Simulation summary

| Compound | Space group | Functional | Remark | Formation energy [eV/atom] |
|---|---|---|---|---|
| NiPtMo2Si2 | No. 216 | optPBE-vdW | doubtful: it includes the strain energy of another functional's geometry | 0.06 |